r²SCAN run on BaGaN (C2/m) finished: average QTAIM atomic volume of Ba = 27.7 Å3, average QTAIM atomic volume of Ga = 27.5 Å3, average QTAIM atomic volume of N = 15.5 Å3
r2SCAN+rVV10 run on KHg2InBr8 (P-1) finished: In NQCC (absolute value) = 203 MHz, In NQR frequency ν_NQR (highest line) = 33.8 MHz